Simulation summary

Formula	Space group	Method	Bulk modulus [GPa]
W3Al4	I4/mmm, #139	SevenNet-0 (machine-learned potential)	135